DFT results

We ran r²SCAN on a neutral Cu interstitial (Cuᵢ) in La₄Pt₃Cu (Pmm2, orthorhombic) (pure-element reservoirs, 32-atom supercell) and found that its defect formation energy is 0.78 eV.